Computed values

An ordered monolayer of the phosphonic acid C8H19O3P (R-PO(OH)2 → RPO3H* + ½ H2, R = octyl) on uncoated RuAl(110) substrate (1-molecule cell, 3.99 molecules/nm²) was studied in r2SCAN+rVV10 on rev-vdW-DF2 geometries (remark: this kind of calculation missed its lab check; r2SCAN+rVV10's magnetism here may be an artefact; such changes were mostly too negative), where its work function difference (coated minus uncoated) equals -1.06 eV.
Within optB88-vdW on rev-vdW-DF2 geometries, an ordered monolayer of the amine C4H11N (R-NH2 → RNH2*, R = butyl) on bare Ir(111) surface (1-molecule cell, 3.93 molecules/nm²) (remark: this kind of calculation missed its lab check; such changes were mostly too negative; noisy by about 0.05 eV) is found to have a work function difference (coated minus uncoated) of -3.08 eV.
An ordered monolayer of the carboxylic acid C12H24O2 (R-COOH → RCOO* + ½ H2, R = undecyl) on bare Al(111) surface (1-molecule cell, 3.63 molecules/nm²) was studied in optB88-vdW on rev-vdW-DF2 geometries (remark: this kind of calculation missed its lab check; such changes were mostly too negative; noisy by about 0.05 eV; a thicker slab binds a little more weakly), where its work function difference (coated minus uncoated) equals -1.34 eV.
Within rev-vdW-DF2, an ordered monolayer of the carboxylic acid C5H10O2 (R-COOH → RCOO* + ½ H2, R = butyl) on bare Ni(111) surface (1-molecule cell, 3.85 molecules/nm²) (remark: this kind of calculation missed its lab check; such changes were mostly too negative) is found to have a work function difference (coated minus uncoated) of -1.37 eV.
Within optB88-vdW on rev-vdW-DF2 geometries, an ordered monolayer of the amine C4H11N (R-NH2 → RNH2*, R = butyl) on bare α-Al2O3(1-102) (2.74 molecules per nm², 2 per cell) (remark: this kind of calculation missed its lab check; such changes were mostly too negative) is found to have a change in work function after coating, taken as the vacuum-level step with band bending neglected of -1.88 eV.
Within BEEF-vdW on rev-vdW-DF2 geometries, an ordered monolayer of the thiol C6HF5S (R-SH → RS* + ½ H2, R = pentafluorophenyl) on bare Ta(110) surface (2-molecule cell, 4.35 molecules/nm²) (remark: this kind of calculation missed its lab check; such changes were mostly too negative) is found to have a work function difference (coated minus uncoated) of -0.09 eV.
An ordered monolayer of the carboxylic acid C12H24O2 (R-COOH → RCOO* + ½ H2, R = undecyl) on bare NiAl(110) (3.46 molecules per nm², 2 per cell) was studied in r2SCAN+rVV10 on rev-vdW-DF2 geometries (remark: this kind of calculation missed its lab check; such changes were mostly too negative), where its work function difference (coated minus uncoated) equals -1.73 eV.
Within r2SCAN+rVV10 on rev-vdW-DF2 geometries, an ordered monolayer of the thiol C11H25NS (R-SH → RS* + H*, R = 11-aminoundecyl, H* on a surface anion) on bare w-ZnO(10-10) (1-molecule cell, 2.98 molecules/nm²) (remark: this kind of calculation missed its lab check; such changes were mostly too negative) is found to have a change in work function after coating, taken as the vacuum-level step with band bending neglected of -0.85 eV.
Within rev-vdW-DF2, an ordered monolayer of the thiol C6H5F9S (R-SH → RS* + ½ H2, R = 1H,1H,2H,2H-perfluorohexyl) on uncoated TiN(100) substrate (2-molecule cell, 3.2 molecules/nm²) (remark: this kind of calculation missed its lab check; such changes were mostly too negative) is found to have a work function difference (coated minus uncoated) of 1.98 eV.
An ordered monolayer of the phosphonic acid C6H7O3P (R-PO(OH)2 → RPO3H* + H*, R = phenyl, H* on a surface anion) on uncovered β-Ga2O3 (010) surface (3-molecule cell, 4.37 molecules/nm²) was studied in BEEF-vdW on rev-vdW-DF2 geometries (remark: this kind of calculation missed its lab check; such changes were mostly too negative; protons moved, so the layer isn't quite the equation's product), where its change in work function after coating, taken as the vacuum-level step with band bending neglected equals -1.26 eV.
Within rev-vdW-DF2, an ordered monolayer of the carboxylic acid C5H10O2 (R-COOH → RCOO* + H*, R = butyl, H* on a surface anion) on bare hex-La2O3(0001) (2-molecule cell, 4.99 molecules/nm²) (remark: this kind of calculation missed its lab check; such changes were mostly too negative; includes a rearrangement of the surface) is found to have a change in work function after coating, taken as the vacuum-level step with band bending neglected of -0.39 eV.
Within rev-vdW-DF2, an ordered monolayer of the carboxylic acid C5H10O2 (R-COOH → RCOO* + ½ H2, R = butyl) on bare Cu(110) surface (1-molecule cell, 5.58 molecules/nm²) (remark: this kind of calculation missed its lab check; such changes were mostly too negative; a thicker slab binds a little more weakly) is found to have a work function difference (coated minus uncoated) of -0.19 eV.
An ordered monolayer of the phosphonic acid C10H6F17O3P (R-PO(OH)2 → RPO3* + H2, R = 1H,1H,2H,2H-perfluorodecyl) on bare Au(111) (3.43 molecules per nm², 1 per cell) was studied in optB88-vdW on rev-vdW-DF2 geometries (remark: this kind of calculation missed its lab check; such changes were mostly too negative; noisy by about 0.05 eV; without the herringbone reconstruction), where its work function difference (coated minus uncoated) equals 1.95 eV.
Within BEEF-vdW on rev-vdW-DF2 geometries, an ordered monolayer of the sulfonic acid C8H18O3S (R-SO3H → RSO3* + H*, R = octyl, H* on a surface anion) on bare tetragonal SrTiO3(001), TiO2-ended (3-molecule cell, 4.95 molecules/nm²) (remark: this kind of calculation missed its lab check; such changes were mostly too negative) is found to have a change in work function after coating, taken as the vacuum-level step with band bending neglected of -0.25 eV.
An ordered monolayer of the phosphonic acid C11H26NO3P (R-PO(OH)2 → RPO3H* + H*, R = 11-aminoundecyl, H* on a surface anion) on bare monoclinic ZrO2(-111) substrate (2-molecule cell, 4.51 molecules/nm²) was studied in optB88-vdW on rev-vdW-DF2 geometries (remark: this kind of calculation missed its lab check; such changes were mostly too negative; a proton has passed between the heads, so the equation gives their average form), where its change in work function after coating, taken as the vacuum-level step with band bending neglected equals -1.20 eV.